gas-phase dissociation YCp2 → YCp + Cp | ωB97M-V//ωB97X-D3(BJ) (remark: not checked against measurements; a ground state's spin is unsure) | bond cleavage energy at 0 K: 4.10 eV
benzaldehyde adsorbed on α-cristobalite SiO2(101) with 2.4 OSiMe3 and 2.4 OH per nm², associative (non-dissociative) adsorption at 0.61 nm⁻² | r2SCAN+rVV10 (remark: distant slab atoms move, so it may depend on the cell's size; one of several forms of this termination; at best metastable, as a reacted form is lower in r2SCAN+rVV10) | total Bader charge summed over the adsorbate atoms, net of nuclear charge: 0.04 e | adsorption-induced change in vacuum level, ΔE_vac: -0.42 eV